First-principles data

YNaSeTe [No. 24] was studied in DFT (r2SCAN) (remark: doubtful: it relaxed to a cell whose proportions differ from the given one's by over 8%), where its E$_{form}$ equals -1.52 eV per atom.

Within r2SCAN+SOC, CaPtAl [P4/nmm] is found to have an E$_{form}$ of -1.01 eV per atom.

SnCd$_{2}$SiAs$_{4}$ [No. 121] was studied in r2SCAN+SOC (remark: doubtful: it includes the strain energy of another functional's geometry), where its E$_{form}$ equals -0.16 eV per atom.

Ta$_{2}$CAs [No. 160] was studied in mBEEF, where its E$_{form}$ equals -0.53 eV per atom.